Simulation summary

Pd7Zn (Fm-3m) by r²SCAN => K_0 179 GPa
Sc6Se2S3 (C2/m) by r²SCAN => K_0 86 GPa